Computed values

r²SCAN run on CaCuSi2 in Cmcm, face: (0 1 0) finished: surface energy of the most stable (010) termination = 0.97 J/m2, WF of the (010) termination with the lowest surface energy = 1.89 eV
r2SCAN+rVV10 run on CeInSb2 in C2221, face: (0 1 0) finished: surface energy of the most stable (010) termination = 0.52 J/m2, WF of the (010) termination with the lowest surface energy = 4.25 eV
r²SCAN run on W5Mo7 in P2/m, face: (0 1 0) finished: surface energy of the most stable (010) termination = 3.05 J/m2, WF of the (010) termination with the lowest surface energy = 4.50 eV
r²SCAN run on HfZrO in P2_1/c, face: (0 1 0) finished: surface energy of the most stable (010) termination = 1.43 J/m2, WF of the (010) termination with the lowest surface energy = 3.96 eV
r²SCAN run on Sc3CO2 in Immm, face: (0 1 0) finished: surface energy of the most stable (010) termination = 1.35 J/m2, WF of the (010) termination with the lowest surface energy = 1.65 eV
r²SCAN run on Zr4CuO2 in Cmcm, face: (0 1 0) finished: surface energy of the most stable (010) termination = 1.58 J/m2, WF of the (010) termination with the lowest surface energy = 3.39 eV
r²SCAN run on CaCuGe2 in Cmcm, face: (0 1 0) finished: surface energy of the most stable (010) termination = 0.70 J/m2, WF of the (010) termination with the lowest surface energy = 2.11 eV
r²SCAN run on BaCr2O4 in Pmmn, face: (0 1 0) finished: surface energy of the most stable (010) termination = 0.97 J/m2
r²SCAN run on Ba2PdGe3 in Fmmm, face: (0 1 0) finished: surface energy of the most stable (010) termination = 0.71 J/m2